Calculated properties

[r2SCAN meta-GGA] ZrAu2Al2 (F-43m): E_f = -0.46 eV/atom
[r2SCAN+rVV10] Al2AsSe5 (P21/c), no spin: E_f = -0.54 eV/atom
[r2SCAN meta-GGA] Cs2Au2CdBi2 (I4/mmm): E_f = -0.27 eV/atom
[r2SCAN+rVV10] Zr3Se5 (P-1), no spin: E_f = -1.59 eV/atom
[r2SCAN+rVV10] AlSbO3 (Pcca): E_f = -2.33 eV/atom
[r2SCAN meta-GGA] Ta2MoO8 (Cm): E_f = -2.69 eV/atom
[r2SCAN+rVV10] PdGaS3 (Imm2): E_f = -0.54 eV/atom
[r2SCAN meta-GGA] Au6AlSi (C2): E_f = -0.08 eV/atom
[r2SCAN+rVV10] YMg3AsP2 (P-3m1): E_f = -1.06 eV/atom
[r2SCAN meta-GGA] SrMn2PtTe6 (P1): E_f = -0.71 eV/atom
[r2SCAN meta-GGA] TaCo3 (P63/mmc): E_f = -0.08 eV/atom
[r2SCAN+U+rVV10] Cu2O(SeO3) (Cc): E_f = -0.80 eV/atom
[r2SCAN meta-GGA] GaMo3N5 (R-3m): E_f = -0.28 eV/atom
[r2SCAN+rVV10] CmPS3 (P21/c): E_f = -1.17 eV/atom
[r2SCAN meta-GGA] Sr2TiReO6 (I4/m): E_f = -2.90 eV/atom
[r2SCAN meta-GGA] CaSiN2 (I-42d): E_f = -1.43 eV/atom
[r2SCAN+rVV10] WO3(N2O4) (P1): E_f = -1.05 eV/atom
[r2SCAN+rVV10] Rb4Ge3SiTe6 (P21), no spin: E_f = -0.53 eV/atom
[r2SCAN+rVV10] SiN2 (Pa-3): E_f = -0.72 eV/atom
[r2SCAN+U+rVV10] Bi3NiO6 (P-1): E_f = -1.18 eV/atom
[r2SCAN meta-GGA] LaTaCuSi (Pmmm): E_f = -0.46 eV/atom
[r2SCAN meta-GGA] LiScBeP2 (P3m1): E_f = -0.98 eV/atom
[r2SCAN+rVV10] MnRh3Sb4 (C2/c): E_f = -0.45 eV/atom
[r2SCAN meta-GGA] ZnZrN (I4/mmm): E_f = -0.96 eV/atom